crystal  system  functional  remark  core-level O 1s binding energy (from the vacuum level of the adsorbate-free surface, calibrated to one measured line) [eV]  core-level O 1s binding-energy shift (relative to the substrate's own line) [eV]  initial-state part of the O 1s shift (relative to the substrate's own line) [eV]  final-state (screening) part of the O 1s shift (relative to the substrate's own line) [eV]
OH-terminated α-cristobalite SiO2(101) bearing 4.9 single Si–OH groups per square nanometer  surface O atom (bonded to H and Si, and to Hf of the adsorbate; level with the adsorbate-free surface's top heavy atom) beside the adsorbed product of the step O-HfCl3* + MeNH2 → O-HfCl2(NHMe)* + HCl (earlier: HfCl4 binds at O-H and loses Cl as HCl), at a coverage of 0.61/nm²  r2SCAN ΔSCF on r2SCAN+rVV10 geometries  its lab check passed, but had no case like this; the product may have lower forms  539.56  1.59  1.43  0.16